According to revPBE, orthorhombic tungsten diphosphide has a N(E) within ~0.2 eV of EF of 0.177 states/eV per atom.
At the r2SCAN+D3(BJ)-ATM level, Hf3Zr4N7 [P-1, #2] shows a N(E) within ~0.4 eV of EF of 0.311 states/eV per atom.
According to DFT-PBE, the (010) surface of SnSiO4 [Cmmm] (12.9 Å film) has a CBM depth below vacuum of 5.71 eV.
At the DFT-PBE level, Pt2GeSi [Pmn2_1, #31] shows a N(E) within ~0.2 eV of EF of 0.228 states/eV per atom.
At the PBE+D3(BJ) level, a 2D sheet of Ga2SeS [P6_3mc, #186] (2 ML) (remark: doubtful) shows an ionization potential of 5.47 eV.
At the HSE06@PBE level, SnMoO5 [P2_1/m, #11] shows a calculated band-gap energy of 4.09 eV.
According to PET-OMat-S (machine-learned potential), a neutral Te vacancy in Ti5Te4 [I4/m] (27-atom cell, Te-rich) has an energy of formation of 3.61 eV.
At the DFT (r2SCAN) level, the Si(W)⁰ defect in W2MoSi6 [C222, #21] (36-atom supercell, elemental reference states) shows an energy of formation of 5.00 eV.
According to DFT (LDA), the t-zirconium(IV) oxide(100) surface (t_film = 7.2 Å) has an ionization potential of 6.17 eV.
According to DFT-PBEsol, the N(O) defect (site 1 of 3) in zinc diselenite (ZnSe2O5) [Pbcn, #60] (1 out of 20) has a substitution energy of 4.04 eV.
At the DFT-PBEsol level, the Al4PAs2Sb(11-20) surface [R3m, #160] (t_film = 10.2 Å) shows a surface energy γ of 0.70 J m-2.
At the DFT (LDA) level, V substituting for Zr (site 2 of 4) in Zr4PtPd3Si4 [Pm] (1 in 8) (remark: doubtful: the moment doesn't fit the electron count, so bands are partly filled on this k-mesh) shows a net magnetic moment of the simulation cell (spin only) of 0.724 Bohr magnetons and a maximum site-projected spin moment of 0.858 Bohr magnetons.
According to DFT (LDA), a (11-20)-oriented surface of dicesium oxide (Cs2O) [R-3m, #166] (t_film = 6.4 Å) has an ionization potential of 2.58 eV.
According to DFT (LDA), the Sn(Cr) defect in manganese(II) chromite (MnCr2O4) [I4_1md, #109] (1 out of 8) has a lattice parameter along the a axis of 5.928 Å, a c of 8.143 Å, an average distance from the impurity site to the 6 nearest atoms of 2.084 Å and a change in cell volume per atom of 3.208 %.
According to DFT-PBE, the WC-type tantalum monoarsenide(11-20) surface (t_film = 8.4 Å) (remark: doubtful) has a N(E) within ~0.2 eV of EF of 0.349 states/eV per atom.
According to PET-MAD-S 1.6 (machine-learned potential), NaCu4Sb2 [R-3m, #166] has a V/N of 18.8 Å³ per atom.